second transition state in the aqueous cleavage of the Si-H bond of Si(OH)3-H by water, 3 further explicit waters, in pure water, associative path; at this point: Si-H breaks and H transfer by ωB97M-V/SMD//B3LYP-D4 -> Wiberg bond order (WBO) of the silicon–hydrogen bond to the leaving group 0.35, net atomic charge of the silicon centre from intrinsic atomic orbitals 1.81 e, q_IAO(leaving H) -0.27 e